Computed values

NaPb2BiSe2S2 (space group R-3m, rhombohedral) was studied in r²SCAN+rVV10, where its magnetic moment equals 0.00 μB per atom. Within r²SCAN, LuIr2Ge2 (space group P4/nmm, tetragonal) is found to have a magnetic moment of 0.00 μB per atom. MgIr2Be2 (space group P4/mbm) was studied in r²SCAN, where its magnetic moment equals 0.00 μB per atom. CuInUS3 (space group Cmcm) was studied in r²SCAN (remark: the magnetic order is undecided), where its magnetic moment equals 0.00 μB per atom.